Within r²SCAN+D3(BJ)-ATM, WMoSe$_4$ in Pmmn is found to have a lowest optical phonon at the zone centre (negative if imaginary) of 21.69 cm⁻¹. Pb$_2$CuO$_2$Br in R$\bar{3}$m was studied in GGA-PBEsol, where its lowest optical phonon at the zone centre (negative if imaginary) equals 29.26 cm⁻¹. Pd$_3$In$_2$PCl in R3m was studied in SevenNet-l3i5 (machine-learned potential), where its lowest optical phonon at the zone centre (negative if imaginary) equals 34.46 cm⁻¹. Within MACE-MPA-0 (machine-learned potential), Sc$_3$AlN$_4$ in C2/m (under +6.75% shear between [100] and [010]) is found to have a lowest optical phonon at the zone centre (negative if imaginary) of 137.7 cm⁻¹. Within r²SCAN, a 2D form of CrOF is found to have a lowest optical phonon at the zone centre (negative if imaginary) of 150.1 cm⁻¹. Within DFT-LDA, Co2P in Fm-3m (+2.25% biaxial strain in the (001) plane) is found to have a lowest optical phonon at the zone centre (negative if imaginary) of 290.7 cm⁻¹. ZrTiS2Se2 in P3m1 (-4.5% biaxial strain in the (0001) plane) was studied in MACE-MPA-0+D3(BJ) (machine-learned potential), where its lowest optical phonon at the zone centre (negative if imaginary) equals 30.56 cm⁻¹. Within PET-OMat-S (machine-learned potential), Hf$_4$TiB$_5$ in Immm is found to have a lowest optical phonon at the zone centre (negative if imaginary) of 78.51 cm⁻¹. Within GGA-PBEsol, ScCu2GaO4 in P-3m1 is found to have a lowest optical phonon at the zone centre (negative if imaginary) of 42.97 cm⁻¹. Within SevenNet-0 (machine-learned potential), Mg$_2$Zn$_2$S$_3$Se in P3m1 is found to have a lowest optical phonon at the zone centre (negative if imaginary) of 49.80 cm⁻¹. Within PBE+D3(BJ), CuIn2SbS2 in I-4m2 is found to have a lowest optical phonon at the zone centre (negative if imaginary) of -40.20 cm⁻¹. Within MACE-MPA-0 (machine-learned potential), ZrSiS in P4/nmm (+0.5% biaxial strain in the (001) plane) is found to have a lowest optical phonon at the zone centre (negative if imaginary) of 140.3 cm⁻¹. HfHg$_2$ in Fd$\bar{3}$m was studied in PET-OMat-S (machine-learned potential), where its lowest optical phonon at the zone centre (negative if imaginary) equals -59.90 cm⁻¹. Within GGA-PBEsol, wurtzite MgO is found to have a lowest optical phonon at the zone centre (negative if imaginary) of 192.2 cm⁻¹. Ge4SSe3 in P4/mmm was studied in vdW-DF, where its lowest optical phonon at the zone centre (negative if imaginary) equals -148.6 cm⁻¹. Within GGA-PBE, Mg$_3$ZnO$_4$ in P$\bar{4}$3m (biaxially strained by -0.5% in the (001) plane) is found to have a lowest optical phonon at the zone centre (negative if imaginary) of 177.9 cm⁻¹, a mean electronic relative permittivity of 3.353, a long-wavelength refractive index (mean over directions) of 1.831 and a birefringence (extraordinary less ordinary index) of 0.000. Within GGA-PBEsol, cubic perovskite LaAlO$_3$ is found to have a lowest optical phonon at the zone centre (negative if imaginary) of 150.6 cm⁻¹. Co$_6$FeNi$_7$ in P4/mmm was studied in MEAM (force field), where its lowest optical phonon at the zone centre (negative if imaginary) equals 64.59 cm⁻¹. Within SevenNet-l3i5 (machine-learned potential), CoCuAg$_2$ in P4/mmm is found to have a lowest optical phonon at the zone centre (negative if imaginary) of 79.66 cm⁻¹. Within GGA-PBEsol, TaWC$_2$ in P4/mmm (biaxially strained by +1.5% in the (001) plane) is found to have a lowest optical phonon at the zone centre (negative if imaginary) of 109.8 cm⁻¹. Within MACE-MPA-0 (machine-learned potential), Tl$_2$Y$_2$S$_3$O in Pm is found to have a lowest optical phonon at the zone centre (negative if imaginary) of 34.31 cm⁻¹. YGaAl$_2$N$_4$ in P3m1 (-1% axial strain in the [0001] direction) was studied in GGA-PBE, where its lowest optical phonon at the zone centre (negative if imaginary) equals 70.40 cm⁻¹, its mean electronic relative permittivity equals 5.934, its long-wavelength refractive index (mean over directions) equals 2.436 and its birefringence (extraordinary less ordinary index) equals -0.097. tetragonal CsO$_2$ (under 4 GPa) was studied in GGA-PBEsol, where its lowest optical phonon at the zone centre (negative if imaginary) equals 177.7 cm⁻¹. Within GGA-PBEsol, TiMoN in P3m1 is found to have a lowest optical phonon at the zone centre (negative if imaginary) of 197.7 cm⁻¹.